DFT results

Q: What does PBEsol+D3(BJ) give for LiF2H (R-3m, rhombohedral)?
A: The theoretical smallest valence-to-conduction band gap at the same k-point is 8.386 eV.